Simulation summary

hybrid DFT (HSE06) gives the Hf(Ge)-V(Ge) associate in alpha-quartz germania (charge -1, spin 1/2, about C1 symmetry, nucleus: Hf with 6 O at 1.97 to 2.57 Å, part of the defect, 2.57 Å from the atom with the most spin) (remark: the isotropic part lacks core polarization) a ¹⁷⁷Hf principal hyperfine coupling constant (smallest in magnitude) of -4.54 MHz, a principal component of A(¹⁷⁷Hf) with the second-largest magnitude of -4.71 MHz and a hafnium-177 hyperfine interaction tensor eigenvalue farthest from zero of -5.29 MHz. PBEsol ΔSCF on r2SCAN+rVV10 geometries predicts that a Co atom (bonded to 3 C and N, and to 3 Cu of the surface) of intact adsorbed Co(CO)3(NO) on uncovered (111) face of copper (coverage 1.14 × 10¹⁴ cm⁻²) (remark: its lab check passed, but had no case like this; its calibration, in a metal, may not carry over; less sure for a transition metal in a compound) has a Co 2p3/2 binding energy (referenced to the Fermi level, calibrated to one measured line) of 779.63 eV. DFT (r2SCAN) gives beryllium and silicon co-doped AlN, rocksalt phase, at 4.17% and 4.17% of the cation sites, respectively (fully relaxed, single Al44Be2Si2N48 SQS) (remark: not checked against measurements) a cell length a of 4.026 Å. rev-vdW-DF2 predicts that an ordered monolayer of the phosphonic acid C12H27O3P (R-PO(OH)2 → RPO3H* + ½ H2, R = dodecyl) on clean RuAl(110) (coverage 3.19 molecules nm⁻², 2 per surface cell) (remark: r2SCAN+rVV10's magnetism here may be an artefact) has a no. of gauche bonds in tails of 0 per cell, an average number of bonds formed with the substrate of 2 per molecule, an average O–Al bond length (molecule–surface) of 1.89 Å and an average O–Ru bond length (molecule–surface) of 2.23 Å. DFT (r2SCAN) predicts that a freestanding 3.15-nm-thick (100)-oriented thin film of Al1 Os1 in Pm-3m (21 atomic layers, Al-terminated on both sides, T = 300 K, transport along [010]) (remark: not checked against measurements) has a ballistic electrical conductance per unit transverse length of 45.4 G₀/nm, a conductance per unit cross-section in the ballistic limit of 1.12 ×10¹⁵ S/m², a per-area ballistic conductance ratio (G/A)/(G/A)_bulk of 0.888 and a conductivity ratio σ/σ_bulk assuming equal, constant relaxation times of 0.808. PBE0-D3(BJ)//ωB97X-D3(BJ) gives the gas-phase reaction Ti(CH3O)3Cl + CH3OH → Ti(CH3O)4 + HCl (remark: the same calculation in ωB97M-V missed its lab check on activation energies; the saddle lies below the separated products) an enthalpy of the singlet transition state relative to the separated reactants at 298 K of 2.7 kJ/mol. DD-r2SCAN predicts that the Rh(Hf) defect in HZO in Pc (total magnetization (μB): 1 for q = -2, 0 for q = -3, metastable minimum for q = -3) (remark: a lower electronic state was found; such values missed their lab check) has a vertical optical transition energy for electron ionization at q = -3 of 2.58 eV. B3LYP-D4/C-PCM gives the splitting of the Si–Si bond of the SiGe model cluster SiF3-Si(SiH3)(GeH3)2 on reaction with the F⁻ anion under aqueous conditions (3 additional explicit water molecules, 1 M etchant, associative mechanism) (remark: this method missed its lab check) a free energy difference at 25 °C between the two points that fix the ωB97M-V barrier (upper minus lower) of 68.9 kJ/mol. DFT (r2SCAN) predicts that nickel disilicide in Fm-3m (cubic fluorite, shear plane (001), shear direction [100], all other σij = 0) has a shortest Si–Si bond length at peak stress among bonds present in the unstrained crystal of 2.39 Å, a d_max(Si–Si) at peak stress over the neighbour pairs of the undeformed lattice of 3.03 Å, a d_min(Ni–Si) at peak stress (neighbor pairs of the unstrained lattice) of 2.28 Å and a length of the longest original Ni–Si bond at the stress maximum of 2.47 Å. harmonic transition-state theory on optB88-vdW//rev-vdW-DF2 predicts that CoCl2* + Si* → CoCl* + SiCl* on Si-terminated CoSi2(111) with a Si precoverage of 16.1 per nm² (1.12 nm² of surface per periodic cell) (remark: the same calculation in rev-vdW-DF2 missed its lab check on clean surfaces' barriers; it may split as it lands; the barrier may be too low, as DFT didn't follow the whole path; DFT didn't follow the whole path) has a log₁₀(k1/s⁻¹), forward step, per site with θ = 1 for each adsorbed reactant, T = 200 °C of 10.1, a log₁₀(k1/s⁻¹), forward step, per site with θ = 1 for each adsorbed reactant, T = 300 °C of 10.6 and a log₁₀(k1/s⁻¹), forward step, per site with θ = 1 for each adsorbed reactant, T = 400 °C of 11.0. hybrid DFT (HSE06) predicts that the Zn(Y) defect in cubic yttria in Ia-3 (charge -2, spin 1/2, on the Y site with 6 O at a mean 2.28 Å, about C1 symmetry, nucleus: O with 1 Zn at 2.07 Å and 3 Y at 2.23 to 2.30 Å, 2.07 Å from the atom with the most spin) (remark: this charge is never the stable one) has a PAW-sphere p spin population of the atom of 0.053 electrons. PBEsol on HSE06 geometries gives the Sc(Si) defect in 3C-silicon carbide (3C polytype, charge 0, spin 1/2, about C3v symmetry, nucleus: Si with 4 C at 1.84 to 1.90 Å, 3.86 Å from the atom with the most spin, mean of 6 alike) a spin density integrated over the atom's Voronoi cell of 0.001 electrons. hybrid DFT (HSE06) predicts that Ag on Al's site in α-Al2O3 in R-3c (charge -1, spin 1/2, about C1 symmetry, nucleus: O with 3 Al at 1.79 to 1.92 Å and 1 Ag at 2.31 Å, 2.31 Å from the atom with the most spin) has a PAW-sphere p spin population of the atom of 0.015 electrons. HSE06 on r2SCAN geometries gives an O atom (bonded to 2 In and 1 Ga; 3.24 Å from the defect) at two interstitial H from a split H2 (charge 0; as one H on metal and a hydroxyl; the metals nearest to either H are In at 1.8 Å, Ga at 2.6 Å, In at 2.7 Å, In at 2.7 Å and In at 2.8 Å) in a-InGaO (In:Ga = 2:1) (remark: such values missed their lab check; a learned potential made the glass) a C_Q (e²qQ/h) of ¹⁷O of 4.46 MHz. r2SCAN ΔSCF on r2SCAN+rVV10 geometries predicts that a C atom (bonded to 2 F and C, and to O of the surface) of intact adsorbed hexafluorobutadiene on clean m-HfO2(-111) (coverage 0.76 × 10¹⁴ cm⁻²) (remark: not checked against measurements; at best metastable, as a reacted form is lower) has a C 1s BE shift (reference: C attached to C and 2 F in C4F6 vapor) of 0.36 eV, an initial-state contribution to the C 1s core-level shift relative to C bonded to 2 F and C in gas-phase C4F6 of 1.09 eV and a final-state contribution to the C 1s core-level shift relative to C bonded to 2 F and C in gas-phase C4F6 of -0.73 eV. r2SCAN+rVV10 predicts that the band of the torsion of OH bonded to Hf (mixed with the motion of the slab's own bonds; one mode per cell) at the reacting site after the step O-Hf(C5H5)2Cl* + H2O → O-Hf(C5H5)2(OH)* + HCl (earlier: HfCp2Cl2 binds at O-H and loses Cl as HCl) on Q³ α-cristobalite SiO2(101) surface (4.9 SiOH nm⁻²) (cell covering 1.6 square nanometres) (remark: not checked against measurements; the product may have lower forms; less sure, as it couples to atoms that were held) has an infrared intensity per cell for polarization perpendicular to the surface of 15 km/mol.